Simulation summary

A nanosheet of rhombohedral chromium(III) chloride (1 layer) was studied in r2SCAN+rVV10, where its max. atomic spin moment ms equals 2.702 μB. Within DFT-PBE, a (101)-oriented surface of CsMn2P2 (cesium manganese phosphide) [I4/mmm, No. 139] (3.7 Å film) is found to have a max. atomic spin moment ms of 3.010 μB. Within DFT-PBEsol, a (111)-oriented surface of awaruite (Ni3Fe) (6.0 Å film) is found to have a max. atomic spin moment ms of 2.908 μB. Within rev-vdW-DF2, a nanosheet of chromium silicon telluride [R-3, No. 148] (2 layers) is found to have a max. atomic spin moment ms of 3.025 μB. Within HSEsol, a sheet of MnPTe3 is found to have a max. atomic spin moment ms of 4.359 μB. Within PBEsol+U, a nanosheet of nickel gallium sulfide is found to have a max. atomic spin moment ms of 1.576 μB. Within revPBE, the (001) surface of KMnS2 [C2/c] (4.9 Å film) is found to have a max. atomic spin moment ms of 3.853 μB. Cd2MnS3 [P3m1] was studied in DFT-PBEsol (remark: not the ground state), where its max. atomic spin moment ms equals 4.255 μB. Within DFT (LDA), a neutral Zn vacancy (next to 4 Te) in Zn4SeTe3 [P-4m2] (32-atom cell) is found to have a max. atomic spin moment ms of 0.000 μB. α-chromia was studied in mBJ, where its max. atomic spin moment ms equals 2.723 μB. Experiment gives it an ordered moment of 2.76 μB (for Cr, extrapolated to 0 K). wolframite-type MnMoO4 [P2/c] was studied in RPBE+U, where its max. atomic spin moment ms equals 4.528 μB. A (100)-oriented surface of TiVO4 (titanium vanadium oxide) [Pmn2_1, No. 31] (3.7 Å film) was studied in DFT-PBEsol, where its max. atomic spin moment ms equals 0.564 μB. Within DFT-PBEsol, a N dopant on an O site (N_O) (site 1 of 4) in CdZnSnO4 (cadmium zinc tin oxide) [Pmc2_1, No. 26] (12.5% N) is found to have a max. atomic spin moment ms of 0.714 μB. Within revPBE+D3(BJ), Cu2SeO5 [C2/m] is found to have a max. atomic spin moment ms of 0.434 μB. Within rev-vdW-DF2, a nanosheet of TiCrCl6 (titanium chromium chloride) [R3, No. 146] (2 layers) is found to have a max. atomic spin moment ms of 2.992 μB. Within AM05, KLiMnO2 [C2/m] is found to have a max. atomic spin moment ms of 4.195 μB. the ramsdellite manganese dioxide (001) surface [Pnma, No. 62] (6.9 Å film) was studied in DFT-PBE (remark: not the ground state), where its max. atomic spin moment ms equals 3.022 μB. Within r2SCAN+rVV10, VCrO2Cl2 [Pmm2, No. 25] is found to have a max. atomic spin moment ms of 2.958 μB. Within DFT-PBEsol, FeCo intermetallic [Pm-3m, No. 221] is found to have a max. atomic spin moment ms of 2.692 μB and an alloy formation energy referenced to the Im-3m phases of iron and cobalt of -83.54 meV per atom. Experimentally, it has an ordered moment of 2.8 μB (for Fe, ordered alloy, approximate, neutron diffraction and magnetization). MnBi2Se2Te2 [R3m, No. 160] was studied in r2SCAN+rVV10, where its max. atomic spin moment ms equals 4.387 μB. Within DFT-PBEsol, a Mo dopant on a Sn site (Mo_Sn) in MgAg2SnS4 (magnesium silver tin sulfide) [I-4, No. 82] (1 in 4) (remark: doubtful) is found to have a max. atomic spin moment ms of 1.353 μB. Within rev-vdW-DF2, MnIrBr6 [C2/c] is found to have a max. atomic spin moment ms of 3.781 μB. Rb4MoSeS3 [R3m] was studied in HSE06@PBE, where its max. atomic spin moment ms equals 1.363 μB. A Tl dopant on a Pb site (Tl_Pb) (site 3 of 3) in MgPb3O4 (magnesium lead oxide) [P4mm, No. 99] (1 in 12) was studied in LAK, where its max. atomic spin moment ms equals 0.102 μB.